Simulation summary

With HSE06 on r2SCAN geometries, we obtain for an O atom (bonded to 1 Ga and 2 Zn; 3.97 Å from the defect) at interstitial H (charge -1; as a hydroxyl; nearest metals Ga at 2.4 Å, Zn at 2.7 Å, In at 2.7 Å, In at 2.9 Å and Ga at 2.9 Å) in low-density a-InGaZnO4 (ρ = 4.75 g/cm³) (remark: such values missed their lab check; a learned potential made the glass; it may ionize in a larger cell; metals trap two of the electrons, and in HSE06 such forms are almost never as stable as charge +1) a ¹⁷O quadrupolar coupling constant C_Q of 5.53 MHz.